DFT results

Task: estimate the r2SCAN result for Sc5TiC4 in C2/m, #12.
Answer: magnetic moment 0.11 μB per atom

Task: estimate the r2SCAN+rVV10 result for CsGaI4 in I-4, #82.
Answer: normalized first moment of the occupied I 5p projected density of states about the VBM -1.20 eV

Q: What does r2SCAN give for Hf3TiRh2 in P4mm, #99?
A: The principal EFG component Vzz at the Ti site is 1.33 ×10²¹ V/m², the asymmetry parameter of the electric field gradient at Ti is 0.00, the abs(CQ) for Ti is 7.95 MHz and the Ti NQR frequency ν_NQR (highest line) is 1.70 MHz.

Task: estimate the r2SCAN+rVV10 result for La5Sb4S in I4/m, #87.
Answer: bulk modulus B 61 GPa